DFT results

r²SCAN+rVV10 run on Ag(111) coating on MgTiO3(0001) finished: spacing = 2.43 Å